DFT results

We ran PBEsol on LaYO2 (space group R-3m) and found that its formation energy from the elements is -2.90 eV atom⁻¹. When rhombohedral Mo3IrPtB3 (space group R3m) is calculated with r²SCAN, the magnetic moment is 0.00 μ_B/atom. When KBiO3 (space group R-3c) is calculated with r²SCAN, the magnetic moment is 0.00 μ_B/atom. We ran r²SCAN+rVV10 on a (0 1 1)-oriented surface of monoclinic silver mercuric iodide (Ag2HgI4) (space group P2/m) and found that its specific surface energy is 0.20 J m⁻². We ran r²SCAN+U on monoclinic CuFeMo2O8 (space group C2/c) and found that its ρ is 4.34 g cm⁻³ and its signed distance to the hull of all other phases (positive above) is 29 meV per atom. We ran r²SCAN+U on tetragonal nickel manganite (NiMn2O4) (space group P4_122) and found that its ρ is 5.21 g cm⁻³ and its signed distance to the hull of all other phases (positive above) is -10 meV per atom. We ran HSE06 on Sn2O3 (space group R-3) and found that its calculated lowest direct bandgap is 3.54 eV and its ρ is 5.03 g cm⁻³. We ran r²SCAN on a (3 1 0)-oriented surface of cubic Ca3SnS4 (space group Pm-3m) and found that its specific surface energy is 0.57 J m⁻². When monoclinic ferrous molybdate (FeMoO4) (space group P2/c) is calculated with r²SCAN+U, the magnetic moment is 0.00 μ_B/atom. We ran r²SCAN+rVV10 on orthorhombic Ca3TeSeS (space group Imm2) and found that its G is 35 GPa and its E is 85 GPa. When Cu4Si5O12 (space group P-421c) is calculated with r²SCAN, the bulk elastic modulus is 38 GPa. We ran r²SCAN on hexagonal Al3BC (space group P6_3cm) and found that its formation energy from the elements is -0.20 eV atom⁻¹. When a (1 1 2)-oriented surface of tetragonal Sc3Rh2Au2 (space group I4/mmm) is calculated with r²SCAN, the work function φ is 3.94 eV. We ran r²SCAN on monoclinic LaScZr2S6 (space group C2/m) and found that its bulk elastic modulus is 70 GPa. When K3AsO3 (space group P213) is calculated with r²SCAN+rVV10, the bulk elastic modulus is 28 GPa. We ran r²SCAN on tetragonal BaCa4Pt2In (space group I4/mcm) and found that its average volume per atom is 29.5 A^3/atom. We ran PBE0 on triclinic Ba23Sr6CuO30 (space group P1) and found that its average volume per atom is 20.2 A^3/atom. We ran r²SCAN+rVV10 on hexagonal Te2Se (space group P6_3mc) and found that its average volume per atom is 30.6 A^3/atom. When hexagonal Hf2MoAl3 (space group P6_3/mmc) is calculated with r²SCAN, the current spin polarization P (majority minus minority) is 0.00 %, the minimum plasma frequency over all directions is 2.24 eV, the ω_p (maximum over directions) is 3.12 eV, the resistivity × mean free path (ρλ) is 20.7 10⁻¹⁶ Ω m², the ρ × λ (best axis) is 16.1 10⁻¹⁶ Ω m² and the ρλ figure of merit along the least favorable axis is 24.1 10⁻¹⁶ Ω m². We ran HSE06 on V2O4(SeO3) (space group P212121) and found that its calculated lowest direct bandgap is 4.27 eV and its calculated E_gap with SO coupling is 4.25 eV. When orthorhombic Cs3Rb(SO4)Te (space group Pmc2_1) is calculated with HSE06, the calculated bandgap energy is 3.20 eV. When a (1 0 0)-oriented surface of inverse trirutile Cr2WO6 is calculated with r²SCAN, the specific surface energy is 1.50 J m⁻². When monoclinic Zr11N15 (space group C2/m) is calculated with r²SCAN, the average volume per atom is 13.7 A^3/atom. We ran r²SCAN+rVV10 on LiCuIn2S4 (space group I-4) and found that its formation energy from the elements is -0.87 eV atom⁻¹.